Computed values

With revPBE, we obtain for Pt5CoSi2Ge in Amm2, no. 38 (remark: doubtful: it includes the strain energy of another functional's geometry) a formation energy from the elements of -0.44 eV per atom.
Calculations on BaPbTi2O6 in Pm, no. 6 with DFT-PBEsol yield a formation energy from the elements of -2.81 eV per atom.
With RPBE, we obtain for corundum-type diindium trioxide (remark: doubtful: it includes the strain energy of another functional's geometry) a formation energy from the elements of -1.36 eV per atom. When In2O3 (R-3c) is measured, the formation enthalpy is -925.92 kJ/mol, or -1.9193 eV/atom (α, 298 K).
Calculations on Sr2BiNbO6 in Pmm2 with DFT-PBE (remark: doubtful: it includes the strain energy of another functional's geometry) yield a formation energy from the elements of -2.32 eV per atom.
With DFT-PBEsol, we obtain for ordered Ge1.5Si1.5N4 in R3, no. 146 (remark: doubtful: it includes the strain energy of another functional's geometry) a formation energy from the elements of -0.58 eV per atom.
Calculations on Sr3Nb2O8 in R-3m, no. 166 with DFT-PBEsol yield a formation energy from the elements of -2.94 eV per atom.
With DFT-r2SCAN, we obtain for SrCaHf2O6 in Cmmm, no. 65 (remark: doubtful) a formation energy from the elements of -3.60 eV per atom.
With AM05, we obtain for Rb2Ni3S4 in Fmmm (remark: doubtful: it includes the strain energy of another functional's geometry) a formation energy from the elements of -0.70 eV per atom.
With DFT-PBE, we obtain for Fe3CoNi8 in P2/m, no. 10 (remark: doubtful: it includes the strain energy of another functional's geometry) a formation energy from the elements of -0.03 eV per atom.
Calculations on cobalt monotelluride (CoTe) in P6_3/mmc, no. 194 with DFT-PBEsol (remark: doubtful: it includes the strain energy of another functional's geometry) yield a formation energy from the elements of -0.10 eV per atom. Experiment gives CoTe (P63/mmc) a formation enthalpy of -37.6 kJ/mol (NiAs type, 298 K).
Calculations on BNbO4 in Cmmm, no. 65 with DFT-PBE (remark: doubtful: it includes the strain energy of another functional's geometry) yield a formation energy from the elements of -1.79 eV per atom.
With PET-OMAD-S (machine-learned potential), we obtain for NaTl-type LiCd in Fd-3m a formation energy from the elements of -0.28 eV per atom.